Crystal, Space group, Theory, Drop in electron drift velocity from its peak to its value at twice the peak field [%], Maximum electron drift velocity [10⁷ cm/s], Electric field to reach 90% of the maximum electron drift velocity [kV/cm], "Longitudinal electron mobility (∥ E, Monte Carlo) [cm²/Vs]", Threshold field Eth for peak electron velocity [kV/cm], Average energy per electron in an electric field of 100 kV/cm [eV]
CaCd2Se2S, Cmc2_1, ensemble Monte Carlo (on r²SCAN's valleys corrected by HSE06), 36, 1.41, 60, 260, 78, 0.687